PET-OMat-S (machine-learned potential) predicts that PtNiGeSi (Pmn21) has a cell volume per atom of 15 Å3/atom.